Calculated properties

crystal; symmetry; case; functional; formation energy E_f [eV]
CuIn3P2Te2; No. 115; neutral missing Cu atom (VCu), Cu-rich; r2SCAN+rVV10; 0.2